DFT results

compound & space group & case & theory & remark & result \\
\hline
SrRh$_2$B$_2$ & #70 & oxygen on the boron site (O$_\text{B}$), 1 in every 12 substituted & r2SCAN & - & lattice constant a 6.132 Å; lattice constant b 9.471 Å; lattice constant c 10.46 Å; mean distance from the doped site to its 4 nearest neighbours 2.284 Å; change in volume per atom 0.648 % \\
LaInAl & #157 & silver on the indium site (Ag$_\text{In}$), 1 in every 9 substituted & r2SCAN & - & lattice constant a 7.663 Å; lattice constant c 4.592 Å; mean distance from the doped site to its 4 nearest neighbours 2.872 Å; change in volume per atom -0.837 % \\
MgPt$_2$Pd$_8$ & #2 & neutral palladium vacancy defect (Vac$_\text{Pd}$) (site 4 of 4), 33-atom supercell, elemental reference states & r2SCAN & - & defect formation energy 1.36 eV \\
NiSnSb & R-3m & - & r2SCAN & - & density of states within about 0.2 eV of the Fermi level 0.481 states/eV per atom \\
Sc5As3Se3 & Pmm2 & - & PET-OMat-S (machine-learned potential) & - & bulk modulus 25 GPa \\
(10$\bar{1}$1)-oriented ScCr$_6$Ge$_6$ surface & #191 & thickness t = 7.6 Å & r²SCAN+rVV10 & doubtful: the cells may be in different spin or electronic states, so their differences needn't come from the stated change & surface energy 1.62 J/m2 \\
Y4CoPd & C2/c & (001) surface, 7.6 Å film & SevenNet-l3i5 (machine-learned potential) & - & surface energy 0.67 J/m2 \\
Ca2PdCuAl4 & Amm2 & neutral Ca vacancy (next to 10 Al and 3 Pd), 32-atom cell & SOGGA11 & - & density of states within about 0.4 eV of the Fermi level 0.410 states/eV per atom \\